First-principles data

Calculations on MoNb₂Ti [Fm3̄m] with r²SCAN+rVV10 yield a density of states N(E) averaged over approximately EF ± 0.4 eV of 1.348 states/eV per atom. Calculations on CdCa₂I₆ [C2/m] with HSE06+D3(BJ) yield a theoretical maximum gap around the Fermi energy of 3.463 eV and a theoretical occupied-unoccupied gap of 3.463 eV. Calculations on the (001) facet of Cu₄Ru₂La₃ [C2/m] (8.0 Å thick) with TASK yield a vacuum work function of 2.86 eV. With DFT (r2SCAN), we obtain for substitutional Ti on the Ta site in AlB2-type tantalum diboride [P6/mmm] (1 of 8 replaced) a density of states N(E) averaged over approximately EF ± 0.4 eV of 0.292 states/eV per atom. With DFT (r2SCAN), we obtain for substitutional Sc on the Ta site (site 2 of 4) in AlRuTa₈C₆ [P6̄m2] (3.12% Sc-doped) a density of states N(E) averaged over approximately EF ± 0.4 eV of 0.319 states/eV per atom. Calculations on substitutional Hf on the Y site (site 1 of 2) in Sc₃Y₂LaO₉ [P1] (1 of 4 replaced) with DFT (r2SCAN) (remark: doubtful: the result may have an error that comes from the set-up or the analysis) yield an average distance from the dopant site to its 7 nearest neighbors of 2.262 angstrom. With MACE-MPA-0+D3(BJ) (machine-learned potential), we obtain for Sr₂Sb₂O₂Te₃ [C2/m] a Debye temperature derived from elastic moduli of 216.6 K. With DFT-PBEsol, we obtain for the (11-20) surface of CoCuIn3 [P3m1] (4.4 Å film) a vacuum work function of 4.24 eV. Calculations on ScPSe [P4/nmm] with TM yield a formation energy per atom of -1.34 eV per atom. Calculations on the (110) facet of Pt₂La₃Ca [Pmc2₁] (8.6 Å thick) with DFT-PBEsol yield a γ_surf of 0.89 J m⁻². With PBEsol+DMFT, we obtain for the (110) surface of HfTi2V2N5 [I4/mmm] (4.2 Å film) a max. long-lived d moment (PM state) of 0.831 μ_B, a max. instantaneous d moment of 1.920 μ_B and a quasiparticle mass renormalization of 1.961. Calculations on Pd₃Co₄Fe [Pm] with DFT (r2SCAN) yield a magnetic moment per atom of 1.44 μB/atom. Calculations on the neutral Pd vacancy (11-fold site) in Pd₆SrSi₄ [P6̄m2] (cell size N_atoms = 33) with DFT-PBEsol yield a density of states N(E) averaged over approximately EF ± 0.4 eV of 0.389 states/eV per atom. With BEEF-vdW, we obtain for Ti₂Hf₃S₅Se₅ [Cm] (remark: doubtful: it includes the strain energy of another functional's geometry) a formation energy per atom of -1.35 eV per atom. With PET-OMat-S (machine-learned potential), we obtain for the (110) surface of Ti3In [Fm-3m] (9.3 Å film) (remark: doubtful: the cells may differ in a second way, such as a distortion that only some of them made, so their differences needn't come from the stated change) a γ_surf of 1.28 J m⁻². Calculations on Ga₅NaS₉ [P1] (intermediate pair) with hybrid DFT (HSE06) (remark: doubtful: it includes the strain energy of another functional's geometry) yield a pair binding energy (negative = bound) of 0.302 eV. With DFT-PBEsol, we obtain for substitutional Cu on the Zn site (site 2 of 4) in Zn₄Cd₄S₃Se₅ [P3m1] (1 of 12 replaced) (remark: doubtful) a M_tot per cell of 0.092 μ_B and a largest local spin magnetic moment μ_spin of 0.027 μ_B. Calculations on Al₂Co₂Ti [I4mm] with r²SCAN+rVV10 yield a density of states N(E) averaged over approximately EF ± 0.2 eV of 0.685 states/eV per atom. With DFT (r2SCAN), we obtain for the (010) facet of gallium orthotantalate (GaTaO₄) [Pnc2] (11.6 Å thick) an ionization potential (IP) of 8.21 eV. With SCAN, we obtain for LaGaAl2O6 [P-1] (remark: doubtful: it includes the strain energy of another functional's geometry) an energy of mixing ΔE_mix (reference states: LaAlO₃ and GaAlO₃, both in space group P21/m) of 12.34 meV/atom. Calculations on substitutional Ti on the Cu site in chalcopyrite copper gallium ditelluride (1 of 8 replaced) with MS-B86bl (remark: doubtful: the moment doesn't fit the electron count, so bands are partly filled on this k-mesh) yield a M_tot per cell of 2.184 μ_B and a largest local spin magnetic moment μ_spin of 1.493 μ_B. Calculations on Pb₃TeO₄I₂ [Amm2] with DFT-PBEsol yield a G_VRH of 23.84 GPa, an E_VRH of 60.86 GPa, a Voigt-Reuss-Hill Poisson ratio ν_VRH of 0.276, an isotropic aggregate VP of 3.086 km/s and a transverse sound velocity vt of the polycrystalline aggregate of 1.716 km/s. Calculations on Zn₂Pt₉Hf [P4/mmm] with r²SCAN+rVV10 yield a density of states N(E) averaged over approximately EF ± 0.4 eV of 0.641 states/eV per atom. Calculations on Zn₃CdSe₂Te₂ [Cm] with mBEEF (remark: doubtful: it includes the strain energy of another functional's geometry) yield a formation energy per atom of -0.60 eV per atom. Calculations on Pt₃Ni₂Sc [Cmmm] with DFT (r2SCAN) yield a formation energy per atom of -0.55 eV per atom. With hybrid DFT (HSE06), we obtain for a slab model of the (001) surface of Zn₂Cu₂Au₂Pd (slab thickness of about 12 Å, indexed in the ordered cell, Au atoms nearest the surface replaced with Cd) a vacuum work function of 3.92 eV. With DFT (r2SCAN), we obtain for the (100) facet of TiAg₂MgS₄ [I4̄] (14.1 Å thick) an ionization potential (IP) of 6.18 eV. Calculations on the (101) facet of Zn₄Rh₅Si [P4/mmm] (11.6 Å thick) with DFT (r2SCAN) yield a vacuum work function of 4.11 eV. With DFT-PBEsol, we obtain for substitutional Te on the Po site in CoK₅PoO₂ [P4/mmm] (1 of 4 replaced) a theoretical maximum gap around the Fermi energy of 0.508 eV and a theoretical occupied-unoccupied gap of 0.508 eV. Calculations on WTaN [P4/nmm] with DFT (r2SCAN) yield a lattice constant a of 3.086 angstrom, a lattice parameter c of 7.863 angstrom, a calculated density of 16.80 g/cm^3, an average nearest-neighbor distance ⟨dNN⟩ of 2.199 angstrom and an average W nearest-neighbor distance of 2.195 angstrom. Calculations on CuMo7N8 [P3m1] (far pair) with PBEsol+DMFT yield a max. long-lived d moment (PM state) of 0.152 μ_B and a max. instantaneous d moment of 1.682 μ_B. Calculations on a neutral Ge-on-Rh antisite (site 3 of 3) in Sc6Rh5Ge [Immm] (24-atom cell, from the pure elements) with r²SCAN-L (remark: doubtful: it includes the strain energy of another functional's geometry) yield a ΔEf of 0.85 eV.